Calculated properties

TaNbCo6 [P4/mmm], +2.4% biaxial strain in the (100) plane / SevenNet-0 (machine-learned potential) / strain energy 6.951 meV atom⁻¹ / average of the two in-plane principal stresses (tension taken as positive) 3.576 GPa
CaWO4 [I41/a], -1% biaxial strain in the (001) plane / MACE-MPA-0 (machine-learned potential) / strain energy 1.355 meV atom⁻¹ / average of the two in-plane principal stresses (tension taken as positive) -1.630 GPa
Ti4NbN5 [C2/m, No. 12], biaxially strained by -1% in the (010) plane / SevenNet-l3i5 (machine-learned potential) / strain energy 3.069 meV atom⁻¹ / average of the two in-plane principal stresses (tension taken as positive) -4.977 GPa
YGaAl4N6 [Cm, No. 8], biaxially strained by -0.5% in the (001) plane / DFT (PBE) / strain energy 0.653 meV atom⁻¹ / average of the two in-plane principal stresses (tension taken as positive) -1.671 GPa
In2Ga3P2As3 [Cm], +1.5% biaxial strain in the (010) plane, other dimensions held / MACE-MPA-0 (machine-learned potential) / strain energy 5.101 meV atom⁻¹ / average of the two in-plane principal stresses (tension taken as positive) 2.121 GPa
TaNbP2 [Imm2, No. 44], biaxially strained by +2% in the (001) plane / PET-OMAD-S (machine-learned potential) / strain energy 13.02 meV atom⁻¹ / average of the two in-plane principal stresses (tension taken as positive) 6.720 GPa
W2TiGeSi5 [I4mm, No. 107], biaxially strained by +2% in the (001) plane / PET-MAD-S 1.6 (machine-learned potential) / strain energy 12.63 meV atom⁻¹ / average of the two in-plane principal stresses (tension taken as positive) 7.059 GPa
zincblende aluminum antimonide, +1.6% axial strain along [110] at fixed cross-section / PET-MAD-S 1.6 (machine-learned potential) / strain energy 2.202 meV atom⁻¹ / uniaxial stress (+ tensile, − compressive) 1.461 GPa
Hg2AsF [P-6m2, No. 187], (0001) plane strained biaxially by +1.5%, remaining dimensions unchanged / DFT (PBE) (remark: doubtful) / strain energy 3.450 meV atom⁻¹
Mg4SSeTe2 [P-42m], +1% biaxial strain in the (001) plane, other dimensions held / DFT-LDA / strain energy 1.571 meV atom⁻¹ / average of the two in-plane principal stresses (tension taken as positive) 0.966 GPa
Ga4AlAs5 [I-4, No. 82], biaxially strained by -1.6% in the (001) plane / PET-OMat-S (machine-learned potential) / strain energy 4.144 meV atom⁻¹ / average of the two in-plane principal stresses (tension taken as positive) -1.752 GPa
zirconium triselenide (ZrSe3) [P2_1/m, No. 11], +1.5% axial strain along [100] at fixed cross-section / GFN1-xTB (tight binding) / strain energy 1.402 meV atom⁻¹ / uniaxial stress (+ tensile, − compressive) 1.868 GPa
Bi3SbTe6, sheet, -2.4% uniaxial strain along a shortest lattice vector / CHGNet 0.3.0 (machine-learned potential) / strain energy 0.794 meV atom⁻¹ / uniaxial membrane stress (negative in compression) -0.303 N/m
YLaCl6 [P-6], +3% biaxial strain in the (0001) plane, other dimensions held / r2SCAN meta-GGA / strain energy 7.910 meV atom⁻¹ / average of the two in-plane principal stresses (tension taken as positive) 1.754 GPa
Cs2AgGaCl6 [P-3m1], +0.8% uniaxial strain along [0001] / DFT (PBE) / strain energy 0.082 meV atom⁻¹ / uniaxial stress (+ tensile, − compressive) 0.233 GPa
ZnSnPAs [I212121], +1.5% uniaxial strain along [001], other dimensions held / DFT (PBEsol) / strain energy 1.506 meV atom⁻¹ / uniaxial stress (+ tensile, − compressive) 1.496 GPa
PbSnSSe [Pmm2, No. 25], shear strain of +4.5% between the [010] and [100] directions / SevenNet-l3i5 (machine-learned potential) / strain energy 2.089 meV atom⁻¹ / shear stress 0.532 GPa
Zn2SSe [P3m1, No. 156], -1.5% uniaxial strain parallel to [11-20] / PET-OMat-S (machine-learned potential) / strain energy 1.253 meV atom⁻¹ / uniaxial stress (+ tensile, − compressive) -1.238 GPa
Ti2Pt3Se10 [P-3m1, No. 164], (0001) plane strained biaxially by +2.4%, remaining dimensions unchanged / PBE+D3(BJ) / strain energy 13.24 meV atom⁻¹ / average of the two in-plane principal stresses (tension taken as positive) 4.181 GPa
PbBi2Se4, ultrathin sheet, uniaxial strain of +3% in the sheet plane, transverse to the shortest primitive vector, no Poisson relaxation / WC / strain energy 5.281 meV atom⁻¹ / uniaxial membrane stress (negative in compression) 2.549 N/m
RuIr3O8 [R-3, No. 148], (11-20) plane strained biaxially by +3%, remaining dimensions unchanged / MACE-MPA-0 (machine-learned potential) / strain energy 31.93 meV atom⁻¹ / average of the two in-plane principal stresses (tension taken as positive) 15.62 GPa
YPtZn [I4mm, No. 107], shear strain of +2.25% between the [001] and [100] directions / PET-MAD-S 1.6 (machine-learned potential) / strain energy 0.634 meV atom⁻¹ / shear stress 0.533 GPa
NbW2Mo3S6Se6 [P-62m, No. 189], +1.5% uniaxial strain parallel to [0001] / rev-vdW-DF2 / strain energy 0.462 meV atom⁻¹ / uniaxial stress (+ tensile, − compressive) 0.702 GPa
L12 TaCo3 [Pm-3m], -1.5% biaxial strain in the (111) plane / EAM (force field) / strain energy 7.495 meV atom⁻¹ / average of the two in-plane principal stresses (tension taken as positive) -6.684 GPa